DFT results

Compound, Method, Computed band gap [eV], expt.
hexagonal BN, GW (G0W0 from PBE), 5.1, "band gap = 6.4 eV (hexagonal, approximate)"